Computed values

- hydroxylated (0001) surface of hexagonal La2O3 with 10.0 OH groups per nm², butanethiol adsorbed, surface cell area 1.20 nm²: rev-vdW-DF2//r²SCAN+rVV10 (remark: not checked against measurements; includes a rearrangement of the surface; the slab has a lower form; the surface has many forms, and lower ones may exist) molecular adsorption energy (negative if bound) -0.69 eV
- amorphous Ta2O5 with 4.7 OH per nm², MoCl5 adsorbed on a full inhibitor layer of acetic acid (bound by AcOH + OH* → C2H3O2* + H2O; 3.9 per nm²), less one molecule per cell,, 1.27 nm² cell: HSE06-D3(BJ)//r²SCAN+rVV10 (remark: not checked against measurements; one patch of a glass that a learned potential made; the slab has a lower form) molecular adsorption energy (negative if bound) -1.81 eV
- bare Ru(0001), (ethylcyclopentadienyl)(pyrrolyl)ruthenium adsorbed on a full inhibitor layer of (dimethylamino)trimethylsilane (bound by SiMe3(NMe2) → SiC5H14N* + ½ H2; 1.9 per nm²), 1.57 nm² cell: r²SCAN+rVV10 (remark: not checked against measurements) molecular adsorption energy (negative if bound) -0.72 eV
- bare W(110), Mo(CO)6 adsorbed on a full inhibitor layer of butylamine (bound by BuNH2 → C4H10N* + ½ H2; 6.1 per nm²), less one molecule per cell,, 1.48 nm² cell: rev-vdW-DF2//r²SCAN+rVV10 (remark: not checked against measurements; it binds more strongly between the inhibitors) molecular adsorption energy (negative if bound) -0.35 eV
- pristine (100) surface of TiN, tricarbonyl(2,3-dimethylbutadiene)ruthenium adsorbed on a full inhibitor layer of trimethoxy(propyl)silane (bound by Si(nPr)(OMe)3 → SiC5H13O2* + CH3O*; 1.7 per nm²), less one molecule per cell,, surface cell area 1.78 nm²: rev-vdW-DF2//r²SCAN+rVV10 (remark: not checked against measurements) molecular adsorption energy (negative if bound) -1.17 eV
- amorphous HfO2 with 6.7 OH per nm², H2O adsorbed on a full inhibitor layer of trichloro(propyl)silane (bound by Si(nPr)Cl3 + H* → SiC3H7Cl2* + HCl; 2.5 per nm²), 1.19 nm² cell: rev-vdW-DF2//r²SCAN+rVV10 (remark: r2SCAN+rVV10 missed its lab check on layers' densities and losses; one patch of a glass that a learned potential made) molecular adsorption energy (negative if bound) -0.64 eV
- OH-terminated a-WO3 (4.1 OH/nm²) as a model for tungsten native oxide, butanal adsorbed, surface cell area 1.46 nm²: optB88-vdW//r²SCAN+rVV10 (remark: not checked against measurements; one patch of a glass that a learned potential made) molecular adsorption energy (negative if bound) -1.18 eV
- clean (111) surface of copper, (cyclopentadienyl)tris(dimethylamido)hafnium adsorbed on a full inhibitor layer of butylamine (bound by BuNH2 → C4H10N* + ½ H2; 6.1 per nm²), less one molecule per cell,, surface cell area 1.48 nm²: rev-vdW-DF2//r²SCAN+rVV10 (remark: not checked against measurements) molecular adsorption energy (negative if bound) -0.49 eV
- amorphous Si3N4 film surface with NH2 and NH site densities of 4.3 and 4.3 nm⁻², respectively, H2O adsorbed on a full inhibitor layer of pivalic acid (bound by tBuCOOH + NH2* → C5H9O2* + NH3; 3.4 per nm²), surface cell area 1.16 nm²: r²SCAN+rVV10 (remark: this method missed its lab check on layers' densities and losses; one patch of a glass that a learned potential made; the slab has a lower form) molecular adsorption energy (negative if bound) -0.46 eV
- methylated amorphous SiO2 (a model of SiOCH), with 2.8 Si-CH3 and 1.4 OH per nm², CF3C2H4SH adsorbed, 1.45 nm² cell: ωB97M-V//r²SCAN+rVV10 (remark: not checked against measurements; one patch of a glass that a learned potential made; the slab may have a lower form) molecular adsorption energy (negative if bound) -0.74 eV
- a-Al2O3 with a surface OH coverage of 7.2 per nm², trimethylgallium adsorbed on a full inhibitor layer of (dimethylamino)trimethylsilane (bound by SiMe3(NMe2) + H* → SiC3H9* + C2H7N; 2.7 per nm²), surface cell area 1.11 nm²: optB88-vdW//r²SCAN+rVV10 (remark: not checked against measurements; one patch of a glass that a learned potential made; the slab has a lower form) molecular adsorption energy (negative if bound) -0.76 eV
- AlN(0001), with NH2 on three in four of the top Al atoms and NH3 on the rest, carrying the product of Ru(tmm)(CO)3 → Ru(tmm)(CO)2* + CO, H2 adsorbed, surface cell area 1.00 nm²: optB88-vdW//r²SCAN+rVV10 (remark: not checked against measurements; the polar slab has an unscreened field; the precursor's own reaction is doubtful) molecular adsorption energy (negative if bound) -0.12 eV